First-principles data

the reaction CH3OH* → CH3* + OH* on Ir(111) precovered with 1.9 (MeCp) per nm², 1.61 nm² cell; rev-vdW-DF2 (remark: this method missed its lab check on clean surfaces' barriers); activation barrier from the adsorbed reactant 1.90 eV; reverse activation barrier from the separately adsorbed products 2.17 eV; energy of the transition state relative to the gas-phase reactant 1.36 eV
SiH$_3$N(C(CH$_3$)(NCH(CH$_3$)$_2$))(CH(CH$_3$)$_2$)* → SiH$_2$N(C(CH$_3$)(NCH(CH$_3$)$_2$))(CH(CH$_3$)$_2$)* + H* on Ni/Si-terminated NiSi(010) (axes b < a < c); optB88-vdW//rev-vdW-DF2 (remark: the same calculation in rev-vdW-DF2 missed its lab check; a lower, chelated state may have been missed); activation barrier from the adsorbed reactant 0.05 eV
elementary step NH$_3$* → NH$_2$* + H* on C$_2$H$_5$-covered Ru(0001) with 3.9 preadsorbed C$_2$H$_5$ per nm², lateral cell area: 1.02 nm²; RPBE//rev-vdW-DF2; activation barrier from the adsorbed reactant 1.25 eV; reverse activation barrier from the separately adsorbed products 1.56 eV; energy of the transition state relative to the gas-phase reactant 1.20 eV; energy of the transition state less that on the clean surface, both relative to the gas 0.47 eV
the reaction N2* → 2 N* on Si-terminated NbSi2(10-12) precovered with 15.6 Si per nm², 1.53 nm² cell; optB88-vdW//rev-vdW-DF2 (remark: the same calculation in rev-vdW-DF2 missed its lab check on clean surfaces' barriers; the surface itself rearranges; the layer rearranges into a lower form than its reference; an adsorbed state may be short-lived; the layer has a lower arrangement that the search missed; the barrier may be far too high, as the path may not begin at the reactant's lowest pose; the layer is metastable); activation barrier from the adsorbed reactant 1.71 eV
H-transfer step AlH(N(CH$_3$)$_2$)* → Al(N(CH$_3$)$_2$)* + H* on the Al-terminated Ni$_2$Al$_3$(10-11) surface; r²SCAN+rVV10//rev-vdW-DF2 (remark: the same calculation in rev-vdW-DF2 missed its lab check; an earlier saddle may be higher); activation barrier from the adsorbed reactant 0.65 eV
NH$_3$* dissociation into NH$_2$* + H* on the Mo(110) surface at an acac coverage of 1.7 nm⁻², 1.75 nm² cell, acac: acetylacetonate; rev-vdW-DF2 (remark: this method missed its lab check on clean surfaces' barriers; the search may have missed a lower arrangement of the layer); activation barrier from the adsorbed reactant 0.75 eV; reverse activation barrier from the separately adsorbed products 1.76 eV
reaction Ru(acac)2(CO)2* → Ru(acac)2(CO)* + CO* on Al-terminated RuAl(100) precovered with 11.2 H per nm², 1.61 nm² cell, acac: acetylacetonate; r²SCAN+rVV10//rev-vdW-DF2 (remark: the same calculation in rev-vdW-DF2 missed its lab check on clean surfaces' barriers); activation barrier from the adsorbed reactant 1.19 eV
Si$_3$H$_8$(ads) → SiH$_3$SiH$_2$SiH$_2$(ads) + H(ads) on TiSi$_2$(111) (C54 phase, Si termination, Br precoverage 8.8 nm⁻²), lateral cell area: 1.36 nm²; rev-vdW-DF2 (remark: this method missed its lab check on clean surfaces' barriers; the surface itself rearranges; the layer rearranges into a lower form than its reference; it may split as it lands; the layer has a lower arrangement that the search missed; counts from the reactant's rearranged layer; the top may be too high, as its layer is in a higher form than the reactant's; the search may have missed a lower arrangement of the layer; may include a further rebuilding of the surface; the layer is metastable); activation barrier from the adsorbed reactant 2.16 eV
elementary step Cu(dmap)2* → Cu(CH$_3$N(CH$_3$)CH$_2$C(CH$_3$)O)(dmap)* + H* over Al-terminated θ-phase CuAl$_2$(001) carrying 5.5 C$_2$H$_5$ nm⁻², 1.83 nm² cell, dmap: 1-dimethylamino-2-propoxide; rev-vdW-DF2 (remark: this method missed its lab check on clean surfaces' barriers; the surface itself rearranges; the layer rearranges into a higher form than its reference, and a lower one may exist; an adsorbed state may be short-lived; it may split as it lands); activation barrier from the adsorbed reactant 2.14 eV
reaction RhCp(CO)2* → RhCp(CO)* + CO* on Rh(211) precovered with 7.9 O per nm², lateral cell area: 1.78 nm²; rev-vdW-DF2 (remark: this method missed its lab check on clean surfaces' barriers; the layer rearranges into a higher form than its reference, and a lower one may exist; an adsorbate's ring lies on the surface, and has nearly left its metal; the barrier may be too high, as the path starts above the reactants' lowest state); activation barrier from the adsorbed reactant 0.52 eV
reaction cyclo[CH(SiH$_2$)CHCHCHCH]* → (Cp)* + SiH$_2$* on Si-terminated Mo$_5$Si$_3$(110); optB88-vdW//rev-vdW-DF2 (remark: the same calculation in rev-vdW-DF2 missed its lab check); activation barrier from the adsorbed reactant 1.03 eV
SiHCl$_3$* → SiHCl$_2$* + Cl* on Co/Si-terminated CoSi(100) with 3.4 preadsorbed CH$_2$CHCH$_2$ per nm², lateral cell area: 1.17 nm²; optB88-vdW//rev-vdW-DF2 (remark: the same calculation in rev-vdW-DF2 missed its lab check on clean surfaces' barriers; the layer rearranges into a higher form than its reference, and a lower one may exist; the barrier may be too high, as the path starts above the reactants' lowest state; the barrier may be too low, as DFT didn't follow the whole path); activation barrier from the adsorbed reactant 0.78 eV; reverse activation barrier from the separately adsorbed products 1.12 eV
elementary step Si$_3$H$_8$* → SiH$_3$SiHSiH$_3$* + H* on Mo$_3$Si(110) (Si termination) with PF$_3$ pre-adsorbed at 3.7 per nm², lateral cell area: 1.35 nm²; r²SCAN+rVV10//rev-vdW-DF2 (remark: the same calculation in rev-vdW-DF2 missed its lab check on clean surfaces' barriers; the layer rearranges into a higher form than its reference, and a lower one may exist; the barrier may be too high, as the path starts above the reactants' lowest state); activation barrier from the adsorbed reactant 0.86 eV; reverse activation barrier from the separately adsorbed products 0.90 eV
adsorbed CH$_3$NH → adsorbed CH$_3$N + adsorbed H on η2-CuAl(001) with Al/Cu termination, lattice axes labelled so that b < c < a; optB88-vdW//rev-vdW-DF2 (remark: the same calculation in rev-vdW-DF2 missed its lab check); activation barrier from the adsorbed reactant 1.48 eV
reaction Al(C2H5)3* → Al(C2H5)2* + C2H5* on Al/Sc-terminated Al3Sc(111) precovered with 2.5 (MeCp) per nm², lateral cell area: 2.03 nm²; RPBE//rev-vdW-DF2 (remark: the surface itself rearranges; the layer rearranges into a higher form than its reference, and a lower one may exist; may include a further rebuilding of the surface; the reactant is unbound in this method, so this means little); activation barrier from the adsorbed reactant 2.14 eV
the reaction Al(N(CH3)2)F* → Al(N(CH3)2)* + F* on Al-terminated NiAl(100); optB88-vdW//rev-vdW-DF2 (remark: the same calculation in rev-vdW-DF2 missed its lab check); activation barrier from the adsorbed reactant 0.53 eV
the reaction cyclo[CH(SiCl)CHCHCHCH]* → cyclo[CH(Si)CHCHCHCH]* + Cl* on Sc/Si-terminated ScSi(010) (axes c < a < b); optB88-vdW//rev-vdW-DF2 (remark: the same calculation in rev-vdW-DF2 missed its lab check); activation barrier from the adsorbed reactant 0.00 eV
the reaction SiH3N(CH3)2* → N(CH3)2* + SiH3* on Si-terminated MnP-type RhSi(011) (axes b < a < c) precovered with 3.8 CH2CHCH2 per nm², 1.58 nm² cell; optB88-vdW//rev-vdW-DF2 (remark: the same calculation in rev-vdW-DF2 missed its lab check on clean surfaces' barriers; the layer rearranges into a higher form than its reference, and a lower one may exist; an adsorbed state may be short-lived; it may split as it lands; the layer has a lower arrangement that the search missed; only an estimate, as no saddle converged); activation barrier from the adsorbed reactant 0.24 eV
step in which adsorbed cyclo[CH$_2$CH$_2$CH$_2$CH$_2$CH$_2$CH$_2$] gives up H to the Mo/Si-terminated MoSi$_2$(110) surface of tetragonal MoSi$_2$, leaving cyclo[CH$_2$CH$_2$CH$_2$CH$_2$CH$_2$CH]*; optB88-vdW//rev-vdW-DF2 (remark: the same calculation in rev-vdW-DF2 missed its lab check); activation barrier from the adsorbed reactant 1.13 eV; energy of the transition state relative to the gas-phase reactant 0.38 eV
reaction Ti(CH3)(NH3)Cp2* → Ti(NH3)Cp2* + CH3* on N/Ti-terminated TiN(100); rev-vdW-DF2 (remark: this method missed its lab check; only an estimate, as no saddle converged); activation barrier from the adsorbed reactant 0.60 eV
CH$_2$C(O)CHC(O)O(a) → CH$_2$C(O)CHCO(a) + O(a) on the Pt(111) facet; RPBE//rev-vdW-DF2; activation barrier from the adsorbed reactant 1.53 eV
reaction Zr(cyclo[CCHCHCHCH])Cl3* → ZrCl3* + cyclo[CCHCHCHCH]* on Al-terminated D023-ZrAl3(110); r²SCAN+rVV10//rev-vdW-DF2 (remark: the same calculation in rev-vdW-DF2 missed its lab check); activation barrier from the adsorbed reactant 1.65 eV
reaction Hf(N(CH3)2)2(NH2)(Cp)* → Hf(N(CH3)2)2Cp(NH)* + H* on Hf/N-terminated HfN(100); r²SCAN+rVV10//rev-vdW-DF2 (remark: the same calculation in rev-vdW-DF2 missed its lab check; the barrier may be too low, as DFT didn't follow the whole path); activation barrier from the adsorbed reactant 0.90 eV
CHNH* dissociation into CH* + NH* on the silicon-terminated (210) surface of HfSi (b < c < a setting); rev-vdW-DF2 (remark: this method missed its lab check); activation barrier from the adsorbed reactant 1.01 eV